Computed values

Crystal	Symmetry	Method	Result
Ba3CuTa2O9	C2/m	r2SCAN+U	O 2p PDOS per atom integrated over occupied states 5.1; occupied O 2p band center relative to the valence band maximum -2.04 eV
KCoCrF6	P-1	r2SCAN+U	K 3p PDOS per atom integrated over occupied states 6.0; occupied K 3p band center relative to the valence band maximum -12.63 eV; Co 3d PDOS per atom integrated over occupied states 7.1; occupied Co 3d band center relative to the valence band maximum -2.17 eV; Cr 3d PDOS per atom integrated over occupied states 3.8; occupied Cr 3d band center relative to the valence band maximum -2.75 eV
C₂₄H₃₈Br₂NiO₂P₂	P1̄	r2SCAN+rVV10	P 3p PDOS per atom integrated over occupied states 2.4; occupied P 3p band center relative to the valence band maximum -4.77 eV; O 2p PDOS per atom integrated over occupied states 4.3; occupied O 2p band center relative to the valence band maximum -5.17 eV; Br 4p PDOS per atom integrated over occupied states 5.5; occupied Br 4p band center relative to the valence band maximum -2.17 eV
Hf₄In₅Al₂	P2/m	r²SCAN	Hf 5d PDOS per atom integrated over occupied states 3.2; band center ε_5d − E_F of occupied Hf states -2.25 eV; In 5s PDOS per atom integrated over occupied states 1.0; band center ε_5s − E_F of occupied In states -6.36 eV; In 5p PDOS per atom integrated over occupied states 2.2; band center ε_5p − E_F of occupied In states -3.45 eV
SbOBr	C2/m	r2SCAN+rVV10	Sb 5s PDOS per atom integrated over occupied states 1.7; occupied Sb 5s band center relative to the valence band maximum -6.68 eV; Sb 5p PDOS per atom integrated over occupied states 1.6; occupied Sb 5p band center relative to the valence band maximum -3.46 eV; O 2p PDOS per atom integrated over occupied states 5.0; occupied O 2p band center relative to the valence band maximum -3.45 eV
PbUF₇	P1̄	r2SCAN+rVV10	U 5f PDOS per atom integrated over occupied states 2.4; occupied U 5f band center relative to the valence band maximum -2.49 eV; F 2p PDOS per atom integrated over occupied states 5.4; occupied F 2p band center relative to the valence band maximum -4.18 eV
C₆H₆MnN₄S₂	P2₁/c	r2SCAN+rVV10	Mn 3d PDOS per atom integrated over occupied states 5.2; occupied Mn 3d band center relative to the valence band maximum -1.94 eV; C 2p PDOS per atom integrated over occupied states 2.5; occupied C 2p band center relative to the valence band maximum -5.79 eV; N 2p PDOS per atom integrated over occupied states 3.7; occupied N 2p band center relative to the valence band maximum -4.71 eV
NbNi₁₄Si	P4/mmm	r²SCAN	Nb 4d PDOS per atom integrated over occupied states 4.4; band center ε_4d − E_F of occupied Nb states -3.58 eV; Ni 3d PDOS per atom integrated over occupied states 8.8; band center ε_3d − E_F of occupied Ni states -2.23 eV; Si 3p PDOS per atom integrated over occupied states 3.1; band center ε_3p − E_F of occupied Si states -5.04 eV
Rb4YPu3O12	Immm	r2SCAN+U	Rb 4p PDOS per atom integrated over occupied states 5.9; occupied Rb 4p band center relative to the valence band maximum -9.24 eV; Y 4d PDOS per atom integrated over occupied states 1.2; occupied Y 4d band center relative to the valence band maximum -2.93 eV; Pu 6d PDOS per atom integrated over occupied states 1.6; occupied Pu 6d band center relative to the valence band maximum -3.33 eV
C2H9N9O	P-1	r2SCAN+rVV10	N 2p PDOS per atom integrated over occupied states 3.6; occupied N 2p band center relative to the valence band maximum -4.76 eV
Y₈Sn₅Bi	I4̄	r²SCAN	Y 4d PDOS per atom integrated over occupied states 2.0; band center ε_4d − E_F of occupied Y states -2.19 eV; Sn 5s PDOS per atom integrated over occupied states 1.4; band center ε_5s − E_F of occupied Sn states -7.56 eV; Sn 5p PDOS per atom integrated over occupied states 3.2; band center ε_5p − E_F of occupied Sn states -2.13 eV
C₇H₁₂ClNO₃S	P1̄	r2SCAN+rVV10	N 2p PDOS per atom integrated over occupied states 3.9; occupied N 2p band center relative to the valence band maximum -7.39 eV; S 3p PDOS per atom integrated over occupied states 3.7; occupied S 3p band center relative to the valence band maximum -3.23 eV; Cl 3p PDOS per atom integrated over occupied states 5.6; occupied Cl 3p band center relative to the valence band maximum -0.67 eV
K₂Ca₃Cl₈	C2/m	r2SCAN+rVV10	K 3p PDOS per atom integrated over occupied states 6.0; occupied K 3p band center relative to the valence band maximum -10.85 eV; Cl 3p PDOS per atom integrated over occupied states 5.8; occupied Cl 3p band center relative to the valence band maximum -0.90 eV
Cs₃NaAg₂H₆	P3̄m1	r²SCAN	Cs 5p PDOS per atom integrated over occupied states 6.0; occupied Cs 5p band center relative to the valence band maximum -8.45 eV; Ag 4d PDOS per atom integrated over occupied states 9.9; occupied Ag 4d band center relative to the valence band maximum -3.27 eV; H 1s PDOS per atom integrated over occupied states 1.5; occupied H 1s band center relative to the valence band maximum -1.94 eV
LaAcIn₂Se₄	P2/m	r2SCAN+rVV10	La 5d PDOS per atom integrated over occupied states 1.7; La 4f PDOS per atom integrated over occupied states 0.2; occupied La 4f band center relative to the valence band maximum -2.00 eV; In 5s PDOS per atom integrated over occupied states 1.9; occupied In 5s band center relative to the valence band maximum -3.28 eV; In 5p PDOS per atom integrated over occupied states 0.9
Sr2YCu2CrO8	P4/mmm	r2SCAN+U	O 2p PDOS per atom integrated over occupied states 5.1; occupied O 2p band center relative to the valence band maximum -3.02 eV